Computed values

r²SCAN run on AlTi3C4 [Pm-3m], Co interstitial defect (Co_i) finished: relaxation volume of one Co interstitial = 15.2 Å3, total magnetic moment of the cell with one extra Co atom relative to the pristine cell = 0.00 μ_B
r²SCAN run on In2ZnGeN4 [I-42m], Co interstitial defect (Co_i) finished: relaxation volume of one Co interstitial = 20.7 Å3, total magnetic moment of the cell with one extra Co atom relative to the pristine cell = 1.99 μ_B
r²SCAN run on Y2C3N6 [C2/m], Co interstitial defect (Co_i) finished: relaxation volume of one Co interstitial = 6.3 Å3, total magnetic moment of the cell with one extra Co atom relative to the pristine cell = 1 μ_B
r²SCAN run on Y2Ba2O5 [C2/m], Co interstitial defect (Co_i) finished: relaxation volume of one Co interstitial = 56.8 Å3, total magnetic moment of the cell with one extra Co atom relative to the pristine cell = 1 μ_B
r2SCAN+rVV10 run on ordered CdSe0.25S0.75 [Pmn21], Co interstitial defect (Co_i) finished: relaxation volume of one Co interstitial = 13.0 Å3, total magnetic moment of the cell with one extra Co atom relative to the pristine cell = 1.27 μ_B
r²SCAN run on TlCd2Pd5 [I4/mmm], Co interstitial defect (Co_i) finished: relaxation volume of one Co interstitial = 24.0 Å3, total magnetic moment of the cell with one extra Co atom relative to the pristine cell = 2.3 μ_B
r2SCAN+U run on Mn2CeGe4O12 [P4/nbm], Co interstitial defect (Co_i) finished: relaxation volume of one Co interstitial = 13.6 Å3, total magnetic moment of the cell with one extra Co atom relative to the pristine cell = 1 μ_B
r²SCAN run on Hf2B3 [Cmcm], interstitial Co (remark: with one B atom pushed out of its site) finished: relaxation volume of one Co interstitial = 16.6 Å3
r2SCAN+rVV10 run on Cd7ZnTe8 [F-43m], interstitial Co (remark: with one Cd atom pushed out of its site) finished: relaxation volume of one Co interstitial = 5.0 Å3
r2SCAN+U run on Ba2FeUO6 [Fm-3m], interstitial Co finished: relaxation volume of one Co interstitial = 32.6 Å3, total magnetic moment of the cell with one extra Co atom relative to the pristine cell = 1 μ_B